Simulation summary

Crystal, Space group, System, Functional, Remark, Result, expt.
Cs2KCuF6, Fm-3m, -2.4% biaxial strain in the (111) plane, MACE-MPA-0 (machine-learned potential), without LO-TO splitting, ω_max(Γ) 457 1/cm, -
MgCd4O5, I-4, -, PBEsol+D3(BJ), -, computed energy gap 0.24 eV, -
TaRuPtPd, Pmmm, -, SCAN, -, computed energy gap 0.00 eV, -
TiCoRuCu, F-43m, -, r2SCAN, -, electronic density of states near the Fermi level (within about 0.2 eV) 0.969 states/eV per atom; average Fermi velocity 2.360 10⁵ m/s; near-EF spin polarization -65.56 %; max. atomic spin moment ms 1.444 μB, -
AlGa3S2Te4, P1, -, PBEsol, -, average volume per atom 28.1 Å³/atom, -
CuAu-type copper gallium diselenide, -, -, PBEsol, -, C44 41.40 GPa; Poisson's ratio νH in the Hill approximation 0.316; longitudinal sound speed in the polycrystalline material 4.415 km s⁻¹; transverse sound velocity vt of the polycrystalline aggregate 2.288 km s⁻¹; elastic Debye temperature θD 274.1 K, "CuGaSe2 (chalcopyrite, I-42d): Debye temperature = 275 K"
Hf4AuC2As, P-6m2, -, PET-OMat-S (machine-learned potential), -, C44 81.67 GPa; Poisson's ratio νH in the Hill approximation 0.294; longitudinal sound speed in the polycrystalline material 4.547 km s⁻¹; transverse sound velocity vt of the polycrystalline aggregate 2.458 km s⁻¹; elastic Debye temperature θD 322.5 K, -
NiAgTe, P4/nmm, constrained to the NiCuTe lattice, r2SCAN, -, ρλ figure of merit for c-axis transport 16.86 10⁻¹⁶ Ω m², -